Calculated properties

When the tantalum sulfide TaS3 [C2/m, No. 12] (r2SCAN-optimized geometry with lattice parameters b < c < a) is calculated with PBEsol + Boltzmann transport with a constant relaxation time (remark: the same calculation in r2SCAN missed its lab check on Hall coefficients for a constant mean free path; without dispersion, so weakly bound layers or chains may lie too far apart; the mean Hall coefficient's sign depends on the scattering that is assumed; may not be converged; so anisotropic that a polycrystal's value can lie far from the mean; numerically unsure, as it hardly conducts in one direction), the ordinary R_H at 295 K (low-field limit, directional average, negative if electron-like) is 6.80 ×10⁻¹⁰ m³/C.